Calculated properties

Calculations on Co3RhAs4 (No. 6) with r²SCAN yield a 11 component of the elastic stiffness tensor in Voigt notation of 281 GPa, a 12 component of the elastic stiffness tensor in Voigt notation of 122 GPa, a 13 component of the elastic stiffness tensor in Voigt notation of 114 GPa, a 22 component of the elastic stiffness tensor in Voigt notation of 261 GPa, a 23 component of the elastic stiffness tensor in Voigt notation of 109 GPa and a 33 component of the elastic stiffness tensor in Voigt notation of 225 GPa.